First-principles data

Within DFT-LDA, a two-dimensional crystal of Cd2MgZnCl8 (remark: doubtful: it includes the strain energy of another functional's geometry) is found to have an alloy formation energy referenced to the corresponding CdZnCl4 and CdMgCl4 sheets of 0.654 meV atom⁻¹.